First-principles data

NbFe2Pd9 [P4/mmm], neutral B interstitial, 48-atom cell, from the pure elements by PBEsol (remark: not the ground state) -> E_f 0.0 eV
In2Ga3As3Sb2 [I-4m2], neutral Ga vacancy (next to 4 Sb), 30-atom host supercell by PBEsol -> calculated E_LUMO − E_HOMO 0.000 eV
zirconium gallium silicide (Zr4GaSi) [P4/mcc], (101) face, 8.3 Å slab by HSE06 -> calculated band gap 0.0 eV
gold antimonide (Au2Sb) [P63/mmc], (0001) face, 8.6 Å slab by TM -> D(E) averaged from about 0.2 eV below to about 0.2 eV above E_F 0.359 states/eV per atom
TiTaCu intermetallic [P4/nmm], (100) face, 9.5 Å slab by HSE06 -> calculated band gap 0.0 eV
CaTiP2O8 [C2/m], neutral P vacancy, 36-atom cell, from the pure elements by r2SCAN -> E_f 11.3 eV
Mg2GeO4 [Imma], Nb substituting for Ge, 1 of 4 replaced by BLYP -> total spin moment per cell 0.924 Bohr magnetons, largest local magnetic moment (spin contribution) 0.725 Bohr magnetons
TiMnRuAl intermetallic [F-43m], (110) face, 8.4 Å slab by r2SCAN (remark: doubtful) -> calculated band gap 0.0 eV
Fe3Co5Pt intermetallic [Imm2] by r2SCAN (remark: doubtful: the cell and its end members may not have kept one structure) -> mixing energy relative to Co8Pt and Fe8Pt in the I4/mmm structure 17.23 meV per atom
cadmium nickel fluoride (CdNiF4) [Cmmm], (100) face, 10.4 Å slab by PBEsol+U -> net magnetic moment μ 0.3 μB per atom
Pt2SnBi intermetallic [Pmmn] by PBEsol -> ΔE_f -0.4 eV/atom
molybdenum aluminum sulfide (Mo4AlS8) [I-4m2], (001) face, 9.7 Å slab by HSE06 -> ionisation energy 5.6 eV
platinum sulfide (PtS) [P42/mmc], Na substituting for Pt, 1 of 16 replaced by optB88-vdW (remark: doubtful: it includes the strain energy of another functional's geometry) -> substitution energy -0.5 eV
HfTi3C2As2 [P3m1], W substituting for Ti (site 1 of 3), 1 in 12 by r2SCAN+SOC (remark: doubtful: it includes the strain energy of another functional's geometry) -> substitution energy 1.4 eV
B8 MgTe, Ge substituting for Mg, 1 of 24 replaced by PBEsol -> a-axis length 4.178 Å, lattice constant c 6.826 Å, avg. dopant–NN distance (6 neighbors) 2.962 Å, relative change in volume per atom 0.166 %
barium bismuth selenide (Ba8Bi5Se) [I-4], neutral Ba vacancy (9-fold site), 28-atom host supercell, chemical potentials taken from the elemental phases by r2SCAN+SOC (remark: doubtful: it includes the strain energy of another functional's geometry) -> E_f 3.0 eV